DFT results

When a surface Al atom (bonded to 4 O and F, and to N of the adsorbate; 1.7 Å below the adsorbate-free surface's top heavy atom) beside intact adsorbed aniline on amorphous Al2O3 with 7.2 F per nm² (coverage 0.90 per nm²) is calculated with HSE06 ΔSCF on r²SCAN+rVV10 geometries (remark: its lab check passed, but had no case like this; one small patch, and a learned potential made the glass; the surface is metastable, as it has a lower form; its calibration, in a metal, may not carry over; a bond of the surface opens), the Al 2p3/2 core-electron binding energy (CEBE) from the adsorbate-free substrate's vacuum level on a scale anchored to one measured line is 81.51 eV.